Computed values

cubic Y2O3 (Ia-3), nitrogen at the oxygen position paired with nitrogen at the oxygen position, most favourable atomic arrangement for each defect charge | DD-r2SCAN (remark: the supercell may bias an open shell's anisotropy; not checked against measurements) | biaxial strain coefficient of the defect formation energy ((001) plane, tensile positive), lowest value over all orientations, charge state +2, Fermi energy at the valence-band edge -129 meV/% | maximum dE_f/dε over defect orientations for biaxial tensile strain in the (001) plane, q = +2, EF at the VBM 43 meV/% | strain derivative of the defect formation energy for uniaxial stress along [110] (tensile strain positive), charge state +2, EF at the VBM, minimum over defect orientations -52 meV/% | upper limit over orientations of the formation energy vs. tensile strain slope, uniaxial stress along [110], charge +2, Fermi energy at the valence band edge 53 meV/%